First-principles data

HSE06-D3(BJ)//r²SCAN+rVV10 predicts that the reaction Zr* + 4 F* + 3 HCl(g) → Zr vacancy + ZrFCl3(g) + 3 HF(g) at a top Zr atom (originally bonded to 6 F) on (-111)-oriented β-ZrF4 surface (A = 1.80 nm² per surface cell) (remark: r2SCAN+rVV10 missed its lab check on which materials etch) has a ΔE_overall per atom removed of 2.85 eV.

RPBE//r²SCAN+rVV10 predicts that the etch reaction HfF4(s) + 4 HCl(g) → HfCl4(g) + 4 HF(g) of bulk crystalline HfF4 in C2/c (remark: only r2SCAN+rVV10 has a lab check's verdict) has a ΔE_overall per atom removed of 1.38 eV.

rev-vdW-DF2//r²SCAN+rVV10 gives the reaction Hf* + 4 F* + 2 NH3(g) → Hf vacancy + HfF4(NH3)2(g) at a top Hf atom (originally bonded to already come out onto the surface, 6.3 Å from its site, and has 6 F) on fluorinated monoclinic HfO2(-111), with 18.3 F per nm² (in a rebuilt form of the surface, 1.31 nm² cell) (remark: not checked against measurements; the surface has many rebuilt forms, and lower ones may exist; the surface is metastable, as it has a lower form) a ΔE_overall per atom removed of 0.47 eV.

r²SCAN+rVV10 predicts that the reaction Ni* + 2 Cl* + HI(g) → Ni vacancy + NiClI(g) + HCl(g) at a top Ni atom (originally bonded to 5 Cl) on NiCl2(10-14) (1.44 nm² cell) (remark: this method missed its lab check on which materials etch) has a ΔE_overall per atom removed of 3.18 eV.

RPBE//r²SCAN+rVV10 predicts that the reaction Al* + 3 F* + 3 Hacac(g) → Al vacancy + Al(acac)3(g) + 3 HF(g) at a top Al atom (originally bonded to 2 O and 2 F) on amorphous-phase Al2O3, θ(F) = 7.2 nm⁻² (A = 1.11 nm² per surface cell) (remark: r2SCAN+rVV10 missed its lab check on which materials etch; one patch of a glass that a learned potential made; the surface is metastable, as it has a lower form) has a ΔE_overall per atom removed of 1.55 eV.

r²SCAN+rVV10 predicts that the reaction Hf* + 4 F* + H2(g) → HfHF3(g) + HF(g) at the added Hf atom (originally bonded to 6 F) on HfF4(100) with one added HfF4 unit (1.52 nm² cell) (remark: this method missed its lab check on which materials etch) has a ΔE_overall per atom removed of 4.27 eV.

HSE06-D3(BJ)//r²SCAN+rVV10 gives the reaction Hf* + 4 F* + C2H6(g) → Hf vacancy + HfF3(C2H5)(g) + HF(g) at a top Hf atom (originally bonded to 5 F and 1 O) on amorphous-phase HfO2, θ(F) = 6.7 nm⁻² (A = 1.19 nm² per surface cell) (remark: r2SCAN+rVV10 missed its lab check on which materials etch; one patch of a glass that a learned potential made; the surface is metastable, as it has a lower form) a ΔE_overall per atom removed of 6.21 eV.

r²SCAN+rVV10 gives the reaction Al* + 3 F* + 3 HI(g) → Al vacancy + AlI3(g) + 3 HF(g) at a top Al atom (originally bonded to 5 F) on a-AlF3 (A = 1.39 nm² per surface cell) (remark: this method missed its lab check on which materials etch; one site of one small amorphous model) a ΔE_overall per atom removed of 5.35 eV.

ωB97M-V//r²SCAN+rVV10 gives the reaction Li* + F* + Al(CH3)3(g) → Li vacancy + Li(CH3)(g) + AlF(CH3)2(g) at a top Li atom (originally bonded to 5 F) on LiF(100) slab (A = 1.18 nm² per surface cell) (remark: r2SCAN+rVV10 missed its lab check on which materials etch) a ΔE_overall per atom removed of 4.53 eV.

RPBE//r²SCAN+rVV10 predicts that the reaction Zn* + 2 F* + NMe3(g) → Zn vacancy + ZnF2(NMe3)(g) at a top Zn atom (originally bonded to 4 F and 1 O) on fluorinated (10-10) facet of wurtzite-phase ZnO carrying 11.9 F per square nanometre (A = 1.34 nm² per surface cell) (remark: not checked against measurements; the surface is metastable, as it has a lower form) has a ΔE_overall per atom removed of 0.78 eV.

HSE06-D3(BJ)//r²SCAN+rVV10 gives the etch reaction ScF3(s) + 2 CO(g) → ScF3(CO)2(g) of bulk ScF3 in Pm-3m (remark: only r2SCAN+rVV10 has a lab check's verdict) a ΔE_overall per atom removed of 2.65 eV.

RPBE//r²SCAN+rVV10 predicts that the etch reaction LaF3(s) + 3 CH3OH(g) → La(OCH3)3(g) + 3 HF(g) of bulk crystalline LaF3 in P-3c1 (remark: only r2SCAN+rVV10 has a lab check's verdict) has a ΔE_overall per atom removed of 4.43 eV.

r²SCAN+rVV10 predicts that the reaction Ga* + 3 F* + 3 Sn(acac)2(g) → Ga(acac)3(g) + 3 SnF(acac)(g) at the added Ga atom (originally bonded to 6 F) on GaF3(01-12) with one added GaF3 unit (2.01 nm² cell) (remark: this method missed its lab check on which materials etch) has a ΔE_overall per atom removed of 1.03 eV.

RPBE//r²SCAN+rVV10 predicts that the reaction Zn* + 2 F* + 2 CH4(g) → Zn(CH3)2(g) + 2 HF(g) at the added Zn atom (originally bonded to 5 F) on ZnF2(110) carrying one additional ZnF2 formula unit (A = 1.65 nm² per surface cell) (remark: r2SCAN+rVV10 missed its lab check on which materials etch) has a ΔE_overall per atom removed of 2.42 eV.

HSE06-D3(BJ)//r²SCAN+rVV10 predicts that the etch reaction CoCl2(s) + C2H6(g) → CoCl(C2H5)(g) + HCl(g) of bulk crystalline CoCl2 in R-3m (remark: only r2SCAN+rVV10 has a lab check's verdict; another spin state is close in energy) has a ΔE_overall per atom removed of 4.33 eV.

rev-vdW-DF2//r²SCAN+rVV10 gives the etch reaction CdF2(s) + 2 Hhfac(g) → Cd(hfac)2(g) + 2 HF(g) of bulk crystalline CdF2 in Fm-3m (remark: only r2SCAN+rVV10 has a lab check's verdict) a ΔE_overall per atom removed of 1.67 eV.